At the rev-vdW-DF2 level, atomic P on the Si-terminated PtSi(011) surface (axes b < a < c, 1.3 P atoms/nm², most stable site) shows a height of P relative to the top atomic plane of the clean surface of 1.47 Å, a d_min(P–Si) of 2.30 Å, a d_min(P–Pt) of 2.65 Å and a net charge on phosphorus (Bader partitioning) of -0.60 e.

According to rev-vdW-DF2, P at a subsurface interstitial position under TiN(100) (areal phosphorus concentration 1.4 nm⁻², lowest-energy configuration with the atom 2.15–4.3 Å below the surface) (remark: metastable, as a structure with a displaced host atom lies over 1 eV lower) has a height of P relative to the top atomic plane of the clean surface of -3.13 Å, a d_min(P–N) of 1.66 Å, a d_min(P–Ti) of 2.12 Å and a net charge on phosphorus (Bader partitioning) of 0.28 e.

According to rev-vdW-DF2, P in place of one Ru atom 4.4 Å below the Ru(10-11) surface has a height of P relative to the top atomic plane of the clean surface of -4.47 Å, a P off-centering distance of 0.12 Å, a d_min(P–Ru) of 2.60 Å, a net charge on phosphorus (Bader partitioning) of -0.25 e and a maximal displacement magnitude among host atoms of 0.03 Å.